Computed values

formula & system & method & remark & highest H vibrational frequency in the harmonic approximation [1/cm] & q$_{Bader}$(H) [e] \\
\hline
hydrogen interstitial (H_i) in amorphous Ga-Zn oxide with Ga:Zn = 1:2 & q = -1, d(H–Ga) = 1.52 Å, d$_{min}$(H···O) = 2.26 Å & r2SCAN & a learned potential made the glass; this method's wavenumbers just missed their lab check & 2093 & -0.33 \\
hydrogen interstitial (H_i) in amorphous In-Zn oxide with In:Zn = 2:1 & charge state -1, H bonded to two In atoms (1.87 and 1.92 Å), closest O 2.59 Å away from H & r2SCAN & a learned potential made the glass; this method's wavenumbers just missed their lab check & 1401 & -0.45 \\
interstitial H in amorphous In-Zn oxide (In:Zn = 1:1) & charge -1, with H bonded to Zn at 1.77 Å, Zn at 1.89 Å, In at 2.03 Å, and 2.57 Å from the nearest O & r2SCAN & a learned potential made the glass; this method's wavenumbers just missed their lab check & 1422 & -0.50 \\
an O vacancy holding one H in amorphous InGaZnO4 of low density (4.75 g/cm³) & charge -1, with H bonded to Ga at 1.58 Å, Zn at 1.96 Å, and 2.79 Å from the nearest O & r2SCAN & a learned potential made the glass; this method's wavenumbers just missed their lab check & 1805 & -0.41 \\
interstitial H in amorphous In-Ga-Zn oxide (In:Ga:Zn = 2:1:2) & charge -1, with H bonded to In at 1.83 Å, In at 2.03 Å, and 2.48 Å from the nearest O & r2SCAN & a learned potential made the glass; this method's wavenumbers just missed their lab check & 1427 & -0.43 \\
V_OH defect (one H inside an O vacancy) in a-In-Ga-Zn-O with In:Ga:Zn = 5:1:6 & charge state +1, H bonded to two In atoms (1.73 and 2.20 Å), closest O 2.39 Å away from H & r2SCAN & a learned potential made the glass; this method's wavenumbers just missed their lab check & 1774 & -0.39 \\
hydrogen interstitial (H_i) in amorphous In-Zn oxide with In:Zn = 5:1 & q = -1, H–Zn = 1.69 Å, H–In = 1.98 Å, nearest O at 2.57 Å from H & r2SCAN & a learned potential made the glass; this method's wavenumbers just missed their lab check & 1322 & -0.44 \\
an O vacancy holding one H in amorphous In-Ga oxide (In:Ga = 2:1) & charge +1, with H bonded to Ga at 1.61 Å, In at 2.09 Å, and 2.52 Å from the nearest O & r2SCAN & a learned potential made the glass; this method's wavenumbers just missed their lab check & 1787 & -0.47 \\